Simulation summary

DFT-PBEsol run on rutile SnO2 (P4_2/mnm, tetragonal), interstitial vanadium diffusion, path: the lowest for long-range travel along one line, charge +3 (remark: the supercell may bias an open shell's anisotropy; not checked against measurements) finished: strain derivative of the migration barrier for biaxial strain in the (001) plane (tensile positive) = -59 meV/%, strain derivative of the migration barrier for uniaxial stress along [100] (tensile strain positive) = -11 meV/%
DFT-r2SCAN run on rhombohedral LaAlO3 (R-3c, rhombohedral), interstitial cobalt diffusion, path: the lowest for long-range travel, charge 0 (remark: rough, as the host's stress is far from linear; a rival form or path lies close; the supercell may bias an open shell's anisotropy; depends on the cell's size; not checked against measurements) finished: strain derivative of the migration barrier for biaxial strain in the (001) plane (tensile positive) = -36 meV/%, smallest signed change in migration barrier per unit tensile strain over all orientations, uniaxial stress along [100] = -41 meV/%, largest (most positive) strain coefficient of the migration energy among orientations, under uniaxial tension along [100] = 28 meV/%